With RPBE//rev-vdW-DF2, we obtain for the surface reaction cyclo[C(CC)CCC(CH2)CHCH](ads) → cyclo[C(CC)CCC(CH)CHCH](ads) + H(ads) on Ru(10-15) an energy barrier for the surface reaction from the adsorbed initial state of 1.00 eV.

Calculations on decomposition of adsorbed Al(CH3)2F to adsorbed Al(CH3)F and adsorbed CH3 on the Mo(111) surface with optB88-vdW//rev-vdW-DF2 (remark: the same calculation in rev-vdW-DF2 missed its lab check; the saddle has no imaginary mode on a rigid slab) yield an energy barrier for the surface reaction from the adsorbed initial state of 0.52 eV and an E_TS − E(gas-phase reactant) of -2.39 eV.